Within r²SCAN+rVV10, the reaction Si-O + HF → Si-F + H-O of one molecule with one Si-O bond in amorphous organosilicate dielectric (SiCOH) with a CH2 bridge fraction of 0.25 (model composition Si32C16O48H32) (at one 1.62 Å bond picked for a low product, with the attacked Si bonded to 4 O, and the leaving O to 2 Si at an angle of 162° to the bond, with the molecule beside it, before it reacts) (remark: the glass is a bond-switching model) is found to have a net Bader charge of the silicon atom under attack of 3.28 e, a q_Bader(leaving O) of -1.64 e, a Bader charge of the molecule-derived F of -0.80 e and a Bader charge on the transferred H atom of 0.76 e.
Within optB88-vdW//rev-vdW-DF2, the reaction C2H4* → 2 CH2* on Al-terminated γ-TiAl(110) (remark: the same calculation in rev-vdW-DF2 missed its lab check) is found to have an E_a from the adsorbed reactant of 0.87 eV and an E_TS relative to the gas-phase reactant of 0.64 eV.
An As interstitial defect in polar orthorhombic HfO2 [Pca2_1] was studied in r²SCAN (remark: the guest may have taken a host atom's site), where its d_min(As–Hf), q = -3 equals 2.47 angstrom.
the gas-phase dissociative ionization e⁻ + Mo(NMe2) → Mo⁺ + NMe2 + 2 e⁻ was studied in PBE0-D3(BJ)//ωB97X-D3(BJ) (remark: not checked against measurements), where its reaction threshold energy from thermochemistry at 0 K equals 9.31 eV.
Within PBE0-D3(BJ)//ωB97X-D3(BJ), the gas-phase dissociative ionization e⁻ + Ru(CO)3(N2) → Ru(CO)3 + N2⁺ + 2 e⁻ (remark: not checked against measurements) is found to have a reaction threshold energy from thermochemistry at 0 K of 16.66 eV.
a pair of neutral Au atoms in vacuum (most stable electronic state found within the spin-unrestricted approach) was studied in scalar-relativistic r²SCAN, where its difference between the numbers of majority- and minority-spin electrons at 1.1 Å equals 4, its difference between the numbers of majority- and minority-spin electrons at 1.2 Å equals 4, its difference between the numbers of majority- and minority-spin electrons at 1.4 Å equals 0.00, its difference between the numbers of majority- and minority-spin electrons at 1.5 Å equals 0.00, its difference between the numbers of majority- and minority-spin electrons at 1.6 Å equals 0.00 and its difference between the numbers of majority- and minority-spin electrons at 1.8 Å equals 0.00.
an isolated neutral P–Y atom pair (lowest electronic state found, head-on collision, vs. center-of-mass energy) was studied in scalar-relativistic CCSD(T) (remark: not checked against measurements), where its turning-point distance for a collision energy of 3000 eV equals 0.3489 angstrom.
Within scalar-relativistic PBE0, an isolated pair of neutral Rb atoms (lowest electronic state found, relative to the separate atoms) (remark: not checked against measurements) is found to have an interaction energy at a separation of 0.3 Å of 8704.5 eV, an interaction energy at a separation of 0.35 Å of 5871.1 eV, an interaction energy at a separation of 0.4 Å of 4069.1 eV, an interaction energy at a separation of 0.45 Å of 2943.5 eV, an interaction energy at a separation of 0.5 Å of 2196.4 eV and an interaction energy at a separation of 0.6 Å of 1182.2 eV.
Within transition-state theory with Eckart tunneling on ωB97M-V//ωB97X-D3(BJ), the gas-phase reaction RuCp2 + Si(OH)4 → Ru(OSi(OH)3)Cp + CpH (second reactant: a molecular model of a silanol, in a model with no Si-H; surface modeled: silica) (remark: not checked against measurements) is found to have a log10 per-collision reaction probability (HPL, 100 °C) of -31.8, a log10 per-collision reaction probability (HPL, 200 °C) of -26.1, a log10 per-collision reaction probability (HPL, 300 °C) of -22.5 and a log10 per-collision reaction probability (HPL, 400 °C) of -19.9.
interstitial hydrogen in low-density amorphous InGaZnO4 (5.24 g/cm³) (29 electron-trapping sites sampled, Fermi level at the CBM) was studied in HSE06 (relaxed in HSE06) (remark: a learned potential made the glass), where its fraction of sites with stable charge state +1 equals 93 % and its fraction of sites with stable charge state -1 equals 7 %.
the gas-phase dissociative ionization e⁻ + InMe2(NSi2H6) → InMe2 + NSi2H6⁺ (rearranged) + 2 e⁻ was studied in PBE0-D3(BJ)//ωB97X-D3(BJ) (remark: not checked against measurements), where its reaction threshold energy from thermochemistry at 0 K equals 9.41 eV.
H/Ni(110) with 23.6 H atoms nm⁻² adsorbed on the originally clean surface (0.68 nm² supercell) was studied in r²SCAN+rVV10 (remark: its electronic state is in doubt; this method missed its lab check on level shifts), where its work function equals 5.66 eV and its work function shift with respect to the unmodified surface equals 1.35 eV.
The reaction O-H* + HfCl4 → O-HfCl3* + HCl at a full inhibitor layer of 1,2,4-triazole (bound by triazole + OH* → C2H2N3* + H2O; 3.4 per nm²), less one molecule per cell, on amorphous SiO2 surface with an OH density of 4.1 nm⁻² (1.45 nm² slab cell, gas phase at 10 Pa) was studied in transition-state theory on ωB97M-V//r²SCAN+rVV10 (remark: not checked against measurements; one patch of a glass that a learned potential made; the slab has a lower form; with estimated vibrations), where its E_a(from adsorbed state, 250 °C) in the Arrhenius rate law equals 0.82 eV, its log10 k_fwd (k_fwd in s⁻¹, adsorbed reactant) at 250 °C equals 5.2, its log10(k_rev/s⁻¹) at 250 °C equals 5.5, its Arrhenius desorption energy E_des of the gaseous product, T = 250 °C equals 0.34 eV, its log10 k_des (k_des in s⁻¹) for the gaseous product at 250 °C equals 12.3 and its lg of the reactive collision probability at the surface at 250 °C equals 0.0.
Within rev-vdW-DF2, the decomposition of chemisorbed or physisorbed CHNH2 to surface-bound CNH2 and H on Al/Co-terminated CoAl(110) (remark: this method missed its lab check; the saddle is mainly another motion than the bond's breaking) is found to have an E_a from the adsorbed reactant of 0.20 eV.
Ir(PF3)(a) → Ir(a) + PF3(a) on the IrAl(110) surface terminated by both Al and Ir was studied in RPBE//rev-vdW-DF2 (remark: no saddle, as the path falls straight to the products), where its energy barrier of the proposed pathway from the adsorbed reactant equals 1.23 eV.
The reaction Ru(EtCp)2 → C14H17Ru* + H* (by C-H scission; Ru(EtCp)2 = bis(ethylcyclopentadienyl)ruthenium) at a full inhibitor layer of hexafluoroacetylacetone (enol) (bound by Hhfac → C5HO2F6* + ½ H2; 2.5 per nm²) on Ru(0001) (clean surface) (surface cell area 1.57 nm²) was studied in r²SCAN+rVV10 (remark: the inhibitors move aside, over an unknown barrier), where its reacting C···H separation at the transition state equals 1.58 angstrom, its reacting H···Ru separation at the transition state equals 3.27 angstrom and its reacting C···Ru separation at the transition state equals 2.25 angstrom.
Within r²SCAN+rVV10, N-substituted o-ZrO2 (Pca2₁, polar) with N on 3.12% of anion sites and compensating vacancies on 1.56% of O sites ((111) film, biaxial misfit strain 0%, Zr32O61N2 computational cell) (remark: not checked against measurements) is found to have an average clamped static dielectric constant of 25.0, an ε_zz^S (static, z along the film normal) of 25.5, an ε_∞ (mean) of 5.14, an ε_aa(0) at fixed strain, a being the long axis of 21.5, a static relative permittivity ε_r along the b axis at constant strain of 26.1 and a κ along the polar axis c (static, fixed strain) of 27.4.
F on Ir's site in Ir [Fm-3m] was studied in LAK + defect scattering theory, where its Δρ_0/c in the dilute limit equals 5.06 μΩ cm per at.%.
Within ωB97X-D3(BJ), the product complex of the gas-phase ligand exchange Cu(iPr-amd) + Zn(C2H5)2 → Cu(C2H5) + Zn(iPr-amd)(C2H5) (singlet; iPr-amd: N,N'-diisopropylacetamidinate) is found to have a r(Zn–N) for the bond made in the reaction of 2.01 angstrom and a zinc-nitrogen bond order from Mayer analysis for the bond that the reaction forms of 0.60.
an isolated neutral Se–Rh atom pair (lowest potential curve found, separated-atom asymptote set to zero) was studied in scalar-relativistic LDA (remark: not checked against measurements), where its interaction energy at a separation of 0.7 Å equals 709.8 eV, its interaction energy at a separation of 0.8 Å equals 436.2 eV, its interaction energy at a separation of 0.9 Å equals 272.1 eV, its interaction energy at a separation of 1 Å equals 167.9 eV, its interaction energy at a separation of 1.1 Å equals 101.7 eV and its interaction energy at a separation of 1.2 Å equals 61.07 eV.
Within rev-vdW-DF2, Nb(N(CH3)2)2 on Si-terminated NbSi2(10-12) is found to have a q_Bader(ads) of -0.46 e, an adsorption-induced work function change at a coverage of one adsorbate per 1.53 nm² of -1.03 eV and an upper end of the adsorbate's harmonic vibrational spectrum of 3018 cm-1.
A Si interstitial defect in zinc-blende InP [F-43m] (N_defect = 1e20 cm^-3, charge state +2, free-carrier scattering omitted) was studied in HSE06 (partly with r²SCAN force constants) + T-matrix and Boltzmann transport (remark: the same calculation in r2SCAN missed its lab check on dopants that give free carriers; the defect's scattering is probably a little low), where its mean phonon-defect scattering rate at 0.5 THz (force-constant perturbation only) equals 0.0061 ns⁻¹, its mean phonon-defect scattering rate at 1 THz (force-constant perturbation only) equals 0.46 ns⁻¹, its mean phonon-defect scattering rate at 1.5 THz (force-constant perturbation only) equals 11 ns⁻¹, its mean phonon-defect scattering rate at 2 THz (force-constant perturbation only) equals 62 ns⁻¹ and its mean phonon-defect scattering rate at 3 THz (force-constant perturbation only) equals 110 ns⁻¹.
Within LAK on r²SCAN geometries, an O atom (neighbours Ga at 1.87 Å (which has 4 O), Zn at 1.95 Å (4 O), Zn at 1.97 Å (3 O); 2.95 Å from the defect) at an O vacancy (charge +1; the missing O was bonded to 1 Ga and 2 Zn; nearest metals Zn at 1.5 Å, Zn at 1.8 Å, Ga at 2.9 Å, Zn at 3.0 Å and Zn at 3.5 Å) in amorphous Ga-Zn oxide (Ga:Zn = 1:5) (remark: not checked against measurements; a learned potential made the glass; it may ionize in a larger cell; this form is never the stable one in HSE06) is found to have a Fermi contact coupling A_iso of ¹⁷O of -155 MHz, a smallest-magnitude principal value of the ¹⁷O hyperfine tensor of -146 MHz, a principal ¹⁷O HFCC (middle in magnitude) of -146 MHz and a ¹⁷O hyperfine coupling A_zz (largest-magnitude principal value) of -173 MHz.
Ca-doped SrTiO3 perovskite (4 Ca replacing Sr per 8 f.u.) (one quasi-random cell, (001) film at -2% biaxial strain, space group P42mc) was studied in GGA-PBEsol (remark: not checked against measurements; the perovskite cell's tilts and polarity may come from its cation order; for one orientation of the dopants), where its strain energy referenced to the fully relaxed, stress-free cell equals 39.3 meV per formula unit.
the gas-phase dissociative ionization e⁻ + SiH2(OH)2 → SiH(OH)2⁺ + H + 2 e⁻ was studied in r²SCAN-D4//ωB97X-D3(BJ) (remark: not checked against measurements), where its reaction threshold energy from thermochemistry at 0 K equals 10.79 eV.
Within r²SCAN, the Mn-C pair (Mn on Cu's site and interstitial C) in Cu [Fm-3m] (108-site supercell, 1.86 Å apart, sharing 4 host neighbours, C beside 5 Cu) is found to have a μ(Mn) of 3.33 μ_B and a μ(C) of 0.15 μ_B.
Within transition-state theory on rev-vdW-DF2//r²SCAN+rVV10, bis(ethylbenzene)molybdenum adsorbed on a full inhibitor layer of acetylacetone (enol) (bound by Hacac → C5H7O2* + ½ H2; 3.4 per nm²) on clean TiN (100) facet (1.78 nm² slab cell, gas phase at 10 Pa) (remark: not checked against measurements; with estimated vibrations) is found to have a log10 of the equilibrium site occupancy (fraction of sites) by the intact molecule at 250 °C, neglecting reactions of -9.7.
Within GGA-PBEsol, the band of the Mo-Cl stretch of Cl bonded to Mo (mixed with the motion of the slab's own bonds; one mode per cell) at the reacting site after the step MoO2Cl2 → MoO2Cl* + Cl* on bare AlN(10-10) (0.9 nm² surface cell) (remark: not checked against measurements; the product may have lower forms; less sure, as it couples to atoms that were held; rough, from few k-points) is found to have an in-plane IR intensity per cell (x + y) of 25 km/mol.
Within RPBE, the hcp Ru(0001) / 11 atomic planes of Ta-terminated rock-salt TaN(111) / hcp Ru(0001) junction (listed from the bottom up, matched at 4:3:4 surface cells, strained by up to 0.3%, each crystal's close-packed rows turned from the last one's by 30° then 30°) (remark: the same calculation in r2SCAN missed its lab check; an idealized interface) is found to have an adhesion energy per unit area at the upper Ru/TaN interface of 5.07 J m-2.
the splitting of the germanium model compound GeH(GeH3)2-GeH3 at the Ge-Ge bond by the HF2⁻ anion in water (1 M etchant, +3 explicit H2O, direct reaction, no adduct formed) was studied in ωB97M-V/C-PCM//B3LYP-D4 (remark: this method missed its lab check; the change with temperature is unreliable; ωB97M-V's barriers for Ge and SiGe are far above those from measured etch rates), where its base-10 logarithm of the per-bond Eyring rate in s⁻¹ at 80 °C and an etchant concentration of 1 mol L⁻¹ equals -12.4.
The band of the symmetric N-H stretch of weakly hydrogen-bonded NH2 bonded to Si (the lower in wavenumber of 2 such; 2 modes per cell) at the reacting site after the step N-H* + MoCl5 → N-MoCl4* + HCl on (0001)-oriented β-Si3N4 with 6.0 NH2 and 6.0 NH surface species per nm² (1.5 nm² surface cell) was studied in GGA-PBEsol (remark: such values missed their lab check in r2SCAN+rVV10; the product may have lower forms), where its intensity-weighted average harmonic wavenumber equals 3330 cm-1.
Within scalar-relativistic LDA, an isolated neutral Ne–Na atom pair (lowest potential curve found, separated-atom asymptote set to zero) (remark: not checked against measurements) is found to have an interaction energy at a separation of 1.4 Å of 4.578 eV, an interaction energy at a separation of 1.5 Å of 2.777 eV, an interaction energy at a separation of 1.6 Å of 1.689 eV, an interaction energy at a separation of 1.8 Å of 0.637 eV, an interaction energy at a separation of 2 Å of 0.252 eV and an interaction energy at a separation of 2.2 Å of 0.106 eV.